Simulation summary

We ran ωB97M-V//ωB97X-D3(BJ) on the gas-phase electron-impact dissociative ionization SnCl3(OH) + e⁻ → Cl⁺ + SnCl2(OH) + 2e⁻ (remark: not checked against measurements) and found that its thermochemical threshold at 0 K is 16.59 eV.
When NH overlayer on TiN(100) with both N and Ti exposed (1.07 nm² surface supercell) is calculated with optB88-vdW//rev-vdW-DF2 (remark: not checked against measurements), the adlayer formation energy per adsorbate at 0.9/nm², with gaseous NH3 and H2 as reference states is 0.45 eV and the adlayer formation energy per adsorbate at 3.7/nm², with gaseous NH3 and H2 as reference states is 0.54 eV.
When Mo(CO)6 adsorbed on a full inhibitor layer of 1-octanethiol (bound by OctSH + OH* → C8H17S* + H2O; 4.5 per nm²), less one molecule per cell, on amorphous Al2O3 with 7.2 OH per nm² (1.11 nm² cell) is calculated with transition-state theory on r²SCAN+rVV10 (remark: not checked against measurements; one patch of a glass that a learned potential made; the slab has a lower form; with estimated vibrations), the Arrhenius parameter E_a of molecular desorption at 250 °C is 0.37 eV, the log10 of the prefactor of molecular desorption in s⁻¹ at 250 °C is 16.4, the log10 k_des (k_des in s⁻¹) for desorption of the intact molecule at 150 °C is 12.0 and the log10 k_des (k_des in s⁻¹) for desorption of the intact molecule at 250 °C is 12.9.
When wurtzite AlN with 8.33% Be and 8.33% Ti on the cation sublattice (cell and ions relaxed to zero stress, single Al40Be4Ti4N48 SQS cell) is calculated with DFT (LDA) (remark: the same calculation in r2SCAN+rVV10 missed its lab check), the high-frequency relative permittivity ε_∞ perpendicular to c is 4.94 and the ε_∞ parallel to c is 5.37.
We ran DFT-PBEsol on the band of the symmetric P-H stretch of PH2 bonded to Si (one mode per cell) at the reacting site after the step PH3(g) → PH2* + H* (at an adatom and the nearest rest atom (bare Si and bare Si)) on clean Si(111)-2×2 with adatoms (1.5 nm² supercell) (remark: not checked against measurements; the product may have lower forms) and found that its infrared intensity per cell for polarization perpendicular to the surface is 4.5 km/mol.
When the first transition state in the aqueous cleavage of the Si-O bond of Si(OH)3-OSiH3 (a cluster model of SiO2) by acid hydrolysis with H3O⁺ (2 further explicit waters, etchant at 1 mol/L, associative path; at this point: Si-O forms and H transfer) is calculated with ωB97M-V/SMD//B3LYP-D4, the Si–O(leaving group) Wiberg bond index is 0.50, the IAO partial charge of the central Si is 1.91 e, the leaving O atom charge (IAO) is -0.87 e and the forming-bond Si–O Wiberg index is 0.22.
When the gas-phase reaction P(OEt)3 → PH(OEt)2 + MeCHO is calculated with CCSD(T)//PBE0-D3(BJ) (remark: not checked against measurements), the enthalpy of activation, ΔH‡, at T = 298 K for one step is 265.7 kJ mol⁻¹.
When the gas-phase dissociative ionization e⁻ + AlH3(NEtMe2) → AlH3⁺ + NEtMe2 + 2 e⁻ is calculated with r²SCAN-D4//ωB97X-D3(BJ) (remark: not checked against measurements), the thermochemical threshold at 0 K is 11.54 eV.